Calculated properties

- CoBr2 (cobalt(II) bromide) [P-3m1, No. 164]: RPBE (remark: of the electrons alone, at long wavelengths) refractive index 2.11, birefringence δ 0.778
- Eu (europium) [Im-3m, No. 229]: DFT (r2SCAN) (remark: in the listed cell's axes, as a mean over any domains of the calculated Cmme structure) second-order elastic constant C11 21.6 GPa, second-order elastic constant C12 12.1 GPa, second-order elastic constant C13 12.1 GPa, second-order elastic constant C33 21.6 GPa, second-order elastic constant C44 16.7 GPa, second-order elastic constant C66 16.7 GPa